With r2SCAN, we obtain for In2O3 (Ia-3) with Pb on 3.12% of the In sites (9.5×10²⁰ cm⁻³) (periodic array of neutral dopants, site beside 6 O, at the undoped r2SCAN lattice, site symmetry 2) (remark: not checked against measurements; another form is close in energy, and other methods may prefer it) a linear lattice strain per dopant density of 2.70 Å³ and a calculated change in the band gap from the dopants' lattice strain alone of -0.044 eV.